When Al₂In₃ScY₂N₈ (space group Pm) is calculated with PBEsol, the harmonic average of the effective mass of holes over crystal directions is 0.674 m_e and the excess enthalpy over a mechanical mixture of R3m YSc₂AlN₄ and R3m YIn₂AlN₄ is 17.95 meV/atom.

We ran PBEsol on Al2AsP (space group Cm) and found that its harmonic average of the effective mass of holes over crystal directions is 0.361 m_e and its excess enthalpy over a mechanical mixture of P63mc AlAs and P63mc AlP is 6.842 meV/atom.

We ran r2SCAN+D3(BJ) on Sb₃GaSeS₃Te₂ (space group Cm) and found that its harmonic average of the effective mass of holes over crystal directions is 0.581 m_e.

We ran r2SCAN on GaIn₂ScO₆ (space group R3) and found that its harmonic average of the effective mass of holes over crystal directions is 1.657 m_e and its excess enthalpy over a mechanical mixture of R3 ScIn₃O₆ and R3 ScGa₃O₆ is 17.69 meV/atom.

We ran AM05 on Hf2TiSnO8 (space group P2) (remark: doubtful) and found that its harmonic average of the effective mass of holes over crystal directions is 4.029 m_e.

We ran rev-vdW-DF2 on MoSeTe (space group P6₃mc) and found that its harmonic average of the effective mass of holes over crystal directions is 1.159 m_e.

We ran PBE on TiGe2O6 (space group C222) (remark: doubtful) and found that its harmonic average of the effective mass of holes over crystal directions is 3.554 m_e.

When Cs2NaGaCl6 (space group R-3m) is calculated with PBEsol, the harmonic average of the effective mass of holes over crystal directions is 1.975 m_e.

When a sheet of GeS₂ (germanium disulfide) (space group P4₂/nmc) (3-layer-thick film) is calculated with PBE+D3(BJ), the harmonic average of the effective mass of holes over crystal directions is 0.690 m_e.

We ran PBE on Ca₄As₂Se (space group P-6m2) and found that its harmonic average of the effective mass of holes over crystal directions is 0.446 m_e.

We ran LDA on NbTaLi₂O₆ (space group Amm2) and found that its harmonic average of the effective mass of holes over crystal directions is 3.073 m_e.

We ran LDA on Sn₂Cd₂AsP₃ (space group C2) (remark: doubtful: the gap is so narrow that the bands may be inverted) and found that its harmonic average of the effective mass of holes over crystal directions is 0.058 m_e.

When HfSn2S6 (space group C2/m) is calculated with LDA (remark: doubtful: the gap is so narrow that the bands may be inverted), the harmonic average of the effective mass of holes over crystal directions is 0.444 m_e.

When PdAs₂ (palladium diarsenide) (space group C2/c) is calculated with LDA, the harmonic average of the effective mass of holes over crystal directions is 0.193 m_e, the VRH shear modulus G is 46.37 GPa, the Young's modulus (Voigt–Reuss–Hill average) is 120.0 GPa, the Voigt-Reuss-Hill Poisson ratio ν_VRH is 0.294, the polycrystalline P-wave velocity is 4.588 km/s and the S-wave velocity of the polycrystalline material is 2.478 km/s.

We ran LDA on Zn₂Cd₂MgTe₅ (space group R3m) and found that its harmonic average of the effective mass of holes over crystal directions is 0.210 m_e.

When a sheet of BiSb5Te9 (space group Cm) (1 layer) is calculated with PBE+D3(BJ), the harmonic average of the effective mass of holes over crystal directions is 0.473 m_e.

When Sn₃SSe₅ (space group R3) is calculated with GLLB-SC, the harmonic average of the effective mass of holes over crystal directions is 0.711 m_e.

We ran LDA on a sheet of 4H-SnS2 (space group P63mc) (4 layers) and found that its harmonic average of the effective mass of holes over crystal directions is 1.690 m_e.

We ran PBE+D3(BJ) on PbMg₂O₄ (space group Fd-3m) and found that its harmonic average of the effective mass of holes over crystal directions is 1.595 m_e.

When InY₃O₆ (space group Pc) is calculated with PBEsol (remark: doubtful), the harmonic average of the effective mass of holes over crystal directions is 2.444 m_e.

We ran PBEsol on Pb2HfTiO6 (space group R3m) and found that its harmonic average of the effective mass of holes over crystal directions is 0.645 m_e.

When Zn₆Be₄SeS₃Te₆ (space group Pm) is calculated with PBE, the harmonic average of the effective mass of holes over crystal directions is 0.277 m_e and the excess enthalpy over a mechanical mixture of Cm Be₂Zn₃Se₂Te₃ and Cm Be₂Zn₃S₂Te₃ is -3.866 meV/atom.

We ran PBE+D3(BJ) on SrFI (space group P4/nmm) (remark: doubtful) and found that its harmonic average of the effective mass of holes over crystal directions is 0.876 m_e.

We ran PBEsol on TiSc₂SiO₇ (space group Cm) (remark: doubtful) and found that its harmonic average of the effective mass of holes over crystal directions is 4.707 m_e.

When CdZnGe2O6 (space group R3) is calculated with PBE, the harmonic average of the effective mass of holes over crystal directions is 2.253 m_e, the VRH shear modulus G is 42.93 GPa, the Young's modulus (Voigt–Reuss–Hill average) is 111.1 GPa, the elastic modulus C11 is 277.9 GPa, the elastic modulus C12 is 119.6 GPa and the elastic modulus C13 is 41.47 GPa.

We ran LDA on Ga6TeSe5 (space group Cm) and found that its harmonic average of the effective mass of holes over crystal directions is 0.198 m_e.

We ran PBE+D3(BJ) on MoSeS (molybdenum sulfide selenide) (space group C2/m) and found that its harmonic average of the effective mass of holes over crystal directions is 0.834 m_e.

When Ge3Sn3N8 (space group C2) is calculated with PBEsol, the harmonic average of the effective mass of holes over crystal directions is 1.499 m_e, the VRH shear modulus G is 57.96 GPa, the Young's modulus (Voigt–Reuss–Hill average) is 148.2 GPa and the ω_max(Γ) of the simulation cell is 802.2 cm⁻¹.

When SnMg₂SiN₄ (space group Pc) is calculated with PBEsol, the harmonic average of the effective mass of holes over crystal directions is 1.142 m_e, the VRH shear modulus G is 78.56 GPa, the Young's modulus (Voigt–Reuss–Hill average) is 200.6 GPa and the ω_max(Γ) of the simulation cell is 822.3 cm⁻¹.

We ran RPBE+D3 on a sheet of Bi₂Sb₂S₃Te₂Se (space group Cm) (1 layer thick) (remark: doubtful) and found that its harmonic average of the effective mass of holes over crystal directions is 0.281 m_e.

When Sn₂GeSiO₈ (space group Pm) is calculated with PBEsol, the harmonic average of the effective mass of holes over crystal directions is 1.528 m_e, the VRH shear modulus G is 111.9 GPa, the Young's modulus (Voigt–Reuss–Hill average) is 286.9 GPa, the Voigt-Reuss-Hill Poisson ratio ν_VRH is 0.282, the polycrystalline P-wave velocity is 7.701 km/s and the S-wave velocity of the polycrystalline material is 4.242 km/s.

When ZrAs₂S₆ (space group P4₂/m) is calculated with PBE (remark: doubtful), the harmonic average of the effective mass of holes over crystal directions is 0.832 m_e.